1. AlY₂Sc₂N₅ (R3m), constrained to the Sc₂In₂AlN₅ lattice: GGA-PBEsol average nearest-neighbor distance 2.209 Å, average nearest-neighbor distance at the 6-coordinate Y site 2.317 Å
2. SnGeAs₄Se₈, isolated sheet: PBE+D3(BJ) average nearest-neighbor distance 2.621 Å, thickness t measured between outermost atomic centres 10.22 Å, lattice parameter a 3.819 Å, b-axis length 6.627 Å, average nearest-neighbor distance at the 6-coordinate As site 2.721 Å